Simulation summary

MACE-MPA-0 (machine-learned potential) gives the Ir(0 0 1) surface (7.7 Å slab) a specific surface energy of 2.83 J/m2.

LDA gives ScAsSe2Te (R3m) a volume per atom of 23.5 Å^3/atom.

PBE gives CdMnSe2 (R3m) a C44 of 12.57 GPa and a largest atomic spin magnetic moment of 4.335 μ_B.

r²SCAN gives the point defect Ga_Al in D019 Al3Y (substitution level 1/18) an average DOS within approximately ±0.4 eV of the Fermi level of 0.309 states/eV per atom.